Simulation summary

amorphous GeO2, one H2 molecule, at one cell's bottleneck, in a ring of 7 Ge and 7 O atoms, centred 2.31 Å from the nearest atom of the undisturbed glass, closest contact H to O 2.49 Å by transition-state theory on r2SCAN+rVV10 (remark: not checked against measurements; a learned potential made the glass; one of the path's saddles is unconfirmed, so the barrier may be too low; uncertain by an order of magnitude or more; a real film may be far more permeable) => log10 of that cell's dilute-gas permeability in mol/(m s Pa) at 25 °C -16.3, log10 of that cell's dilute-gas permeability in mol/(m s Pa) at 200 °C -15.0, log10 of that cell's dilute-gas permeability in mol/(m s Pa) at 400 °C -14.3
a-GeSe₂, one Xe atom, at one cell's bottleneck, centred 2.5 Å from the nearest atom of the undisturbed glass, closest contact Xe to Se 3.16 Å by transition-state theory on r2SCAN+rVV10 (remark: not checked against measurements; a learned potential made the glass; the top is approximate, as no saddle converged; uncertain by an order of magnitude or more; a real film may be far more permeable) => log10 of that cell's dilute-gas permeability in mol/(m s Pa) at 25 °C -36.7, log10 of that cell's dilute-gas permeability in mol/(m s Pa) at 200 °C -28.5, log10 of that cell's dilute-gas permeability in mol/(m s Pa) at 400 °C -24.3
borosilicate glass with four B to 15 Si (modelled as Si30B8O72), one He atom, at one cell's bottleneck, in a ring of 6 Si, 2 B and 8 O atoms, centred 2.07 Å from the nearest atom of the undisturbed glass, closest contact He to O 2.26 Å by transition-state theory on r2SCAN+rVV10 (remark: not checked against measurements; the glass is a bond-switching model; uncertain by an order of magnitude or more; a real film may be far more permeable) => log10 of that cell's dilute-gas permeability in mol/(m s Pa) at 25 °C -18.0, log10 of that cell's dilute-gas permeability in mol/(m s Pa) at 200 °C -16.2, log10 of that cell's dilute-gas permeability in mol/(m s Pa) at 400 °C -15.2, log10 of that cell's dilute-gas permeability in mol/(m s Pa) at 900 °C -14.2
amorphous InGaZnO4, one Ne atom, at one cell's bottleneck, in a ring of 1 Ga, 1 In, 2 Zn and 4 O atoms, centred 1.48 Å from the nearest atom of the undisturbed glass, closest contact Ne to O 2.21 Å by transition-state theory on r2SCAN+rVV10 (remark: not checked against measurements; a learned potential made the glass; bonds of the glass change; uncertain by an order of magnitude or more; a real film may be far more permeable) => log10 of that cell's dilute-gas permeability in mol/(m s Pa) at 25 °C -54.9, log10 of that cell's dilute-gas permeability in mol/(m s Pa) at 200 °C -39.8, log10 of that cell's dilute-gas permeability in mol/(m s Pa) at 400 °C -32.2
amorphous TiSi2O6, one Cl2 molecule by transition-state theory on rev-vdW-DF2 on r2SCAN+rVV10 geometries (remark: not checked against measurements; a learned potential made the glass; may hold only below about 10^3 Pa; for the intact gas, which may also react with the glass; uncertain by an order of magnitude or more; a real film may be far more permeable; in some cells counted from a lower form of the glass, or a lower path may be missing) => decadic logarithm of the gas permeability coefficient in mol/(m s Pa), low-concentration limit, 25 °C, median of 5 model cells -49.5
a-Y₂O₃, one triplet O2 molecule, at one cell's bottleneck, centred 1.6 Å from the nearest atom of the undisturbed glass, closest contact O to O 2.18 Å by transition-state theory on r2SCAN+rVV10 (remark: not checked against measurements; a learned potential made the glass; bonds of the glass change; the search can miss sites where the gas takes an electron or reacts; for the intact gas, which may also react with the glass; the gas reacts beyond the saddle; counted from a lower form of the glass; the gas is partly an ion, which semilocal DFT favours; some of the gas's spin passes to the glass; one of the path's saddles is unconfirmed, so the barrier may be too low; a lower path may be missing; uncertain by an order of magnitude or more; a real film may be far more permeable) => log10 of that cell's dilute-gas permeability in mol/(m s Pa) at 25 °C -59.1, log10 of that cell's dilute-gas permeability in mol/(m s Pa) at 200 °C -43.2, log10 of that cell's dilute-gas permeability in mol/(m s Pa) at 400 °C -35.1
amorphous H₁₂Si₁₀₈ (a-Si:H, 10 at.% H), one Xe atom by transition-state theory on r2SCAN+rVV10 (remark: not checked against measurements; a learned potential made the glass; uncertain by an order of magnitude or more; a real film may be far more permeable; in some cells what the saddle joins is unconfirmed, or the barrier is only a lower bound for its path, or another electronic state may be lower, or a lower path may be missing, or one of the path's saddles is unconfirmed, so the barrier may be too low) => decadic logarithm of the gas permeability coefficient in mol/(m s Pa), low-concentration limit, 25 °C, median of 5 model cells -119.9, decadic logarithm of the gas permeability coefficient in mol/(m s Pa), low-concentration limit, 200 °C, median of 5 model cells -81.0, decadic logarithm of the gas permeability coefficient in mol/(m s Pa), low-concentration limit, 400 °C, median of 5 model cells -61.3
a-As₂Se₃, one H2O molecule by transition-state theory on r2SCAN on r2SCAN+rVV10 geometries (remark: not checked against measurements; a learned potential made the glass; may hold only below about 10^3 Pa; uncertain by an order of magnitude or more; a real film may be far more permeable; in some cells one of the path's saddles is unconfirmed, so the barrier may be too low, or a lower path may be missing) => decadic logarithm of the gas permeability coefficient in mol/(m s Pa), low-concentration limit, 25 °C, median of 5 model cells -24.0
amorphous ZrSiO4, one Ne atom by transition-state theory on r2SCAN on r2SCAN+rVV10 geometries (remark: not checked against measurements; a learned potential made the glass; uncertain by an order of magnitude or more; a real film may be far more permeable) => decadic logarithm of the gas permeability coefficient in mol/(m s Pa), low-concentration limit, 25 °C, median of 5 model cells -36.3, decadic logarithm of the gas permeability coefficient in mol/(m s Pa), low-concentration limit, 200 °C, median of 5 model cells -28.0, decadic logarithm of the gas permeability coefficient in mol/(m s Pa), low-concentration limit, 400 °C, median of 5 model cells -23.7, decadic logarithm of the gas permeability coefficient in mol/(m s Pa), low-concentration limit, 900 °C, median of 5 model cells -19.4
amorphous GeS2, one triplet O2 molecule, at one cell's bottleneck, centred 2.51 Å from the nearest atom of the undisturbed glass, closest contact O to S 3.06 Å by transition-state theory on r2SCAN+rVV10 (remark: not checked against measurements; a learned potential made the glass; the search can miss sites where the gas takes an electron or reacts; uncertain by an order of magnitude or more; a real film may be far more permeable) => log10 of that cell's dilute-gas permeability in mol/(m s Pa) at 25 °C -20.3, log10 of that cell's dilute-gas permeability in mol/(m s Pa) at 200 °C -18.2, log10 of that cell's dilute-gas permeability in mol/(m s Pa) at 400 °C -17.1
SiOₓ glass (x = 1.75, simulated as Si₄₀O₇₀), one He atom by transition-state theory on r2SCAN on r2SCAN+rVV10 geometries (remark: not checked against measurements; the glass is a bond-switching model; uncertain by an order of magnitude or more; a real film may be far more permeable) => decadic logarithm of the gas permeability coefficient in mol/(m s Pa), low-concentration limit, 25 °C, median of 5 model cells -18.2, decadic logarithm of the gas permeability coefficient in mol/(m s Pa), low-concentration limit, 200 °C, median of 5 model cells -16.4, decadic logarithm of the gas permeability coefficient in mol/(m s Pa), low-concentration limit, 400 °C, median of 5 model cells -15.4, decadic logarithm of the gas permeability coefficient in mol/(m s Pa), low-concentration limit, 900 °C, median of 5 model cells -14.4
silicon-rich amorphous SiN:H network in which H makes up 13% of the atoms (Si₅₂N₅₆H₁₆ cell), one N2 molecule by transition-state theory on PBE0-D3(BJ) on r2SCAN+rVV10 geometries (remark: not checked against measurements; the glass is a bond-switching model; for the intact gas, which may also react with the glass; may be too low, as a cell with no path isn't counted; uncertain by an order of magnitude or more; a real film may be far more permeable; in some cells the gas reacts beyond the saddle, or the gas is partly an ion, which semilocal DFT favours) => decadic logarithm of the gas permeability coefficient in mol/(m s Pa), low-concentration limit, 25 °C, median of 3 model cells -89.4, decadic logarithm of the gas permeability coefficient in mol/(m s Pa), low-concentration limit, 200 °C, median of 3 model cells -62.1, decadic logarithm of the gas permeability coefficient in mol/(m s Pa), low-concentration limit, 400 °C, median of 3 model cells -48.2
a-Hf₂Si₂O₅N₂, one H2O molecule by transition-state theory on r2SCAN+rVV10 (remark: not checked against measurements; a learned potential made the glass; for the intact gas, which may also react with the glass; may be too low, as a cell with no path isn't counted; uncertain by an order of magnitude or more; a real film may be far more permeable; in some cells the gas reacts beyond the saddle, or a lower path may be missing) => decadic logarithm of the gas permeability coefficient in mol/(m s Pa), low-concentration limit, 200 °C, median of 4 model cells -36.0, decadic logarithm of the gas permeability coefficient in mol/(m s Pa), low-concentration limit, 400 °C, median of 4 model cells -30.2, decadic logarithm of the gas permeability coefficient in mol/(m s Pa), low-concentration limit, 900 °C, median of 4 model cells -24.2